First-principles data

With PBE0-D3(BJ), we obtain for the gas-phase reaction CH3NNH → CH3 + NHN a reaction enthalpy at 298 K of 211.6 kJ mol⁻¹ and a reaction entropy change, ΔS_r, at 298 K and 1 bar of 161 J/(mol K).

With DFT-LDA, we obtain for GaN, layered hexagonal, buckling suppressed by constraint, Nd dopant on 4.17% of cation sites (stress-free, one quasi-random Ga46Nd2N48 cell) (remark: the same calculation in HSE06 missed its lab check; 4f levels left out) a calculated band gap (counting any defect levels) of 1.55 eV.